compound & symmetry & system & method & remark & formation enthalpy [eV per atom] & experimental value \\
\hline
F₆MgMnRb₂ & Fm-3m & spins ferromagnetic & r2SCAN-L & doubtful: it includes the strain energy of another functional's geometry & -3.1 & - \\
Hg₄Se₂Te₃Zn & C2/m & - & DFT-r2SCAN & doubtful: it includes the strain energy of another functional's geometry & -0.1 & - \\
AlAuTe₂ & I-42d & - & DFT-r2SCAN & - & -0.4 & - \\
C₆H₁₂Te₂ & P-1 & - & PET-MAD-S 1.6 (machine-learned potential) & doubtful: it includes the strain energy of another functional's geometry & 0.0 & - \\
N₄Ru₂TiV & P3m1 & - & RPA@r2SCAN & - & -0.3 & - \\
CuGa₂Sc₆ & P-62m & - & MS1 & doubtful: it includes the strain energy of another functional's geometry & -0.4 & - \\
AlCuV & P4/nmm & - & DFT-HSE06 & doubtful: it includes the strain energy of another functional's geometry & -0.3 & - \\
C9H3F2NO2S & C2/c & - & rVV10 & - & -0.3 & - \\
C₃N₂NbRu₄ & R-3m & - & DFT-PBEsol & - & 0.4 & - \\
Cd₃Zn₈ & C2/m & - & DFT-HSE06 & - & 0.1 & - \\
In₂Te₃ & Fddd & - & DFT-PBEsol & - & -0.2 & In2Te3 (F-43m): formation enthalpy -47 kcal/mol, or -0.408 eV/atom (298 K) \\
O₃TiZn & R-3 & R-3 order with 38% unlike pairs & MACE-MPA-0 (machine-learned potential) & - & -2.5 & - \\
F₅MnMo & C2/c & - & rMS-RPBEl & doubtful: it includes the strain energy of another functional's geometry & -2.2 & - \\
Au₂In₂Pd₃ & C2/m & - & DFT (LDA) & doubtful: it includes the strain energy of another functional's geometry & -0.4 & - \\
TlZr₅ & P-62m & - & DFT-PBEsol & - & -0.1 & - \\
CNbTi & R3m & - & SevenNet-l3i5 (machine-learned potential) & - & -0.6 & - \\
Au₂B₂Sr & Fddd & - & DFT-HSE06 & doubtful: it includes the strain energy of another functional's geometry & 0.2 & - \\
HgMg₂MnTe₄ & P3m1 & - & SCAN & not the ground state & -0.6 & - \\
Rb2OsRuF12 & C2 & - & DFT-PBEsol & doubtful: a missing or small moment may come from starting with too little spin, or none & -2.0 & - \\
In3Sb2As & I4/mmm & - & DFT-HSE06 & doubtful: it includes the strain energy of another functional's geometry & 0.0 & - \\
HfSe₆SnTa & P3m1 & - & OFR2 & doubtful: it includes the strain energy of another functional's geometry & -0.9 & - \\
AlCuSTe & I2₁2₁2₁ & - & PET-OMat-S (machine-learned potential) & - & -0.5 & - \\
Ag₂LaSn₂ & I4/mmm & - & SG4 & - & -0.5 & - \\
Pt₄Ti₃ & I4/mmm & - & DFT-PBEsol & - & -0.8 & - \\